crystal	space group	theory	independent-particle birefringence Δn in the long-wavelength limit	zero-frequency IPA refractive index n(0)
bixbyite Ti2O3	Ia-3	r²SCAN+U with independent particles and r²SCAN+U's gap, at long wavelengths	0.000	2.49